Simulation summary

At the r²SCAN+rVV10 level, the reaction N-Si(SiCl3)Cl2* + NH2 → N-Si(SiCl3)Cl(NH2)* + Cl (ligand's substitution by a radical; following N-H* + Si2Cl6 → N-Si(SiCl3)Cl2* + HCl; the grafted Si is bonded to one NH of the surface; SiCl3 = trichlorosilyl) on β-Si3N4(0001) surface with 6.0 NH2/nm² and 6.0 NH/nm² (1.50 nm² cell) (remark: not checked against measurements) shows a reaction energy (from the separated reactants to the separated products) of 0.09 eV.
At the HSE06 hybrid DFT level, an interstitial K atom in zinc-blende ZnTe (remark: the guest may have taken a host atom's site; this charge state isn't settled) shows a distance from the K atom to its nearest neighbour, Te (charge -1) of 3.00 Å.
At the HSE06 hybrid DFT level, an interstitial Ti atom in ZB GaAs (charge +2, spin 1, about C3v symmetry, nucleus: Ga with 4 As at 2.44 to 2.46 Å, 6.21 Å from the atom with the most spin, mean of 3 alike) (remark: the isotropic part lacks core polarization) shows an isotropic ⁶⁹Ga hyperfine coupling a of 3.20 MHz and an axial ⁶⁹Ga hyperfine coupling b (A∥ = a + 2b) of 0.12 MHz.
According to HSE06 hybrid DFT, As on Si's site next to P on Si's site in 4H-SiC [P63mc] (in its lowest form at each charge) (remark: not checked against measurements) has a change in formation energy at a hydrostatic volume change of -1.5% (charge 0) of 116 meV, a change in formation energy at a hydrostatic volume change of +1.5% (charge 0) of -117 meV, a change in formation energy at -2% biaxial strain in the (001) plane (charge 0) of 225 meV, a change in formation energy at +2% biaxial strain in the (001) plane (charge 0) of -372 meV, a change in formation energy at -1% strain under uniaxial stress along [100] in the most favourable orientation (charge 0) of -8 meV and a change in formation energy at +1% strain under uniaxial stress along [100] in the most favourable orientation (charge 0) of -108 meV.